First-principles data

Within HSE, Ga2Al9InP6Sb6 (P1, No. 1) (close pair) is found to have a closest separation of the In atom pair of 3.942 Å.
Ag9Cu9Al16In2 (Cm) (middle pair) was studied in r²SCAN, where its closest separation of the In atom pair equals 4.237 Å.
Within r²SCAN, Ca10InHg5 (Cmmm, No. 65) (close pair) is found to have a closest separation of the In atom pair of 2.942 Å.